r2SCAN's bands fitted to HSE06's (with spin-orbit coupling) run on Rb2KAu3As2 (R-3m), temperature: 600, bands: hse06, doping: 20 finished: band gap of the bands used, in HSE06 with spin-orbit coupling, negative for an overlap = 1.59 eV
r2SCAN's bands fitted to HSE06's (with spin-orbit coupling) run on Ag3NbS4 (P-43m), temperature: 600, bands: hse06, doping: 21 finished: band gap of the bands used, in HSE06 with spin-orbit coupling, negative for an overlap = 2.53 eV